| formula | symmetry | case | theory | result |
|---|---|---|---|---|
| Pt3Al | I4/mcm | Co substituting for Al, 1 in 8 | PBEsol | average DOS within approximately ±0.4 eV of the Fermi level 0.686 states/eV per atom; spin polarization P close to the Fermi level -15.69 %; maximum site-projected spin moment 2.255 Bohr magnetons |
| YAg5Al7 | C2 | Ga substituting for Al (next to 6 Ag, 7 Al and 1 Y), 1 in 14 | MVS | average DOS within approximately ±0.4 eV of the Fermi level 0.231 states/eV per atom |
| tetragonal CaIr₂Sn₂ | P4/nmm, #129 | neutral antisite Ir on the Sn sublattice (Ir_Sn) (4-fold site), 30-atom cell | r2SCAN+SOC | average DOS within approximately ±0.4 eV of the Fermi level 0.493 states/eV per atom |
| tetragonal V₄MnAl | P4/mmm, #123 | Nb substitutional on vanadium (Nb_V) (next to 4 Al, 1 Mn and 9 V), 1 in 16 | PBEsol | average DOS within approximately ±0.4 eV of the Fermi level 1.052 states/eV per atom |
| hexagonal Ti₄InN₂S | P6̄m2, #187 | Tl substitutional on In (Tl_In), 1 in 4 | r2SCAN | average DOS within approximately ±0.4 eV of the Fermi level 0.489 states/eV per atom |
| cubic V₁₅Rh | Pm3̄m, #221 | Ti substitutional on vanadium (Ti_V) (site 4 of 4), 1 in 30 | PBEsol | average DOS within approximately ±0.4 eV of the Fermi level 1.413 states/eV per atom |
| tetragonal TiFe₂Al | P4/mmm, #123 | neutral Ti vacancy (V_Ti), 32-atom cell | PBEsol | average DOS within approximately ±0.4 eV of the Fermi level 0.867 states/eV per atom; spin polarization P close to the Fermi level -44.38 %; cell spin magnetic moment 9.581 Bohr magnetons; maximum site-projected spin moment 1.294 Bohr magnetons |
| monoclinic In₃GaP₂Sb₂ | Pm, #6 | neutral Sb vacancy (V_Sb) (next to 1 Ga and 3 In), 32-atom cell | HSE06 | average DOS within approximately ±0.4 eV of the Fermi level 0.111 states/eV per atom |
| trigonal TaMo₃S₇Se | P3m1, #156 | P substitutional on S (P_S) (site 3 of 7), 1 in 28 | r2SCAN+D3(BJ) | average DOS within approximately ±0.4 eV of the Fermi level 0.176 states/eV per atom |
| cubic PuRh₃ | Pm3̄m, #221 | Ni substitutional on Rh (Ni_Rh), 1 in 24 | PBEsol | average DOS within approximately ±0.4 eV of the Fermi level 2.157 states/eV per atom; spin polarization P close to the Fermi level 63.88 %; cell spin magnetic moment 24.77 Bohr magnetons; maximum site-projected spin moment 3.925 Bohr magnetons |
| Ti5Ta | P-62m | Mo substituting for Ta, 1 in 6 | PBEsol | average DOS within approximately ±0.4 eV of the Fermi level 1.422 states/eV per atom |
| orthorhombic YbMgGe | Pnma, #62 | neutral Yb vacancy (V_Yb), 24-atom cell | HSEsol | average DOS within approximately ±0.4 eV of the Fermi level 0.403 states/eV per atom |
| tetragonal YSi₃ | I4/mmm, #139 | Mo substitutional on Y (Mo_Y) (site 2 of 2), 25% Mo | HSE06 | average DOS within approximately ±0.4 eV of the Fermi level 0.319 states/eV per atom |
| hexagonal YPdSn | P6̄2m, #189 | Zr substitutional on Y (Zr_Y), 16.7% Zr | r2SCAN+SOC | average DOS within approximately ±0.4 eV of the Fermi level 0.347 states/eV per atom |
| tetragonal Ir₃Pt | I4/mmm, #139 | - | MS-B86bl | average DOS within approximately ±0.4 eV of the Fermi level 1.092 states/eV per atom |
| orthorhombic Ba₅SnGe₂ | Fmmm, #69 | Si substitutional on Ge (Si_Ge), 1 in 8 | PBEsol | average DOS within approximately ±0.4 eV of the Fermi level 0.599 states/eV per atom |
| Ti6InSb2 | P-62m | Bi substituting for Sb, 16.7% Bi | TM | average DOS within approximately ±0.4 eV of the Fermi level 0.798 states/eV per atom |
| Ag4Cu3 | R-3m | neutral N interstitial, 28-atom cell | r2SCAN | average DOS within approximately ±0.4 eV of the Fermi level 0.290 states/eV per atom |
| tetragonal PtAgCuAl₉ | P4mm, #99 | neutral antisite Al on the Pt sublattice (Al_Pt), 48-atom cell | r2SCAN | average DOS within approximately ±0.4 eV of the Fermi level 0.280 states/eV per atom |
| hexagonal Ti₃C₂As | P6₃/mmc, #194 | F substitutional on C (F_C), 1 in 16 | LDA | average DOS within approximately ±0.4 eV of the Fermi level 0.437 states/eV per atom |
| CaZn2Sn2 | P4/nmm | neutral Zn-on-Sn antisite (4-fold site), 30-atom cell | PBEsol | average DOS within approximately ±0.4 eV of the Fermi level 0.254 states/eV per atom |
| tetragonal FeAl₅ | I4/mcm, #140 | neutral Fe vacancy (V_Fe), 24-atom cell | TM | average DOS within approximately ±0.4 eV of the Fermi level 0.500 states/eV per atom |
| tetragonal Ba₂SrInO | P4/mmm, #123 | neutral Ba vacancy (V_Ba), 40-atom cell | HSE03 | average DOS within approximately ±0.4 eV of the Fermi level 0.587 states/eV per atom |
| monoclinic Hf₂ZrTaS₈ | P2/m, #10 | Bi substitutional on Hf (Bi_Hf) (site 1 of 2), 1 in 4 | OFR2 | average DOS within approximately ±0.4 eV of the Fermi level 0.342 states/eV per atom |